First-principles data

compound & symmetry & case & theory & result \\
\hline
trigonal As$_{2}$AlB$_{3}$N$_{6}$ & P3m1 & at 2 GPa & PBE+D3(BJ) & volume strain ε$_{V}$ -4.615 % \\
monoclinic RbAgAu$_{6}$S$_{4}$ & Cm & -2% uniaxial strain along [010] & PET-OMat-S (machine-learned potential) & strain energy 5.435 meV per atom; tension-positive uniaxial stress -3.145 GPa \\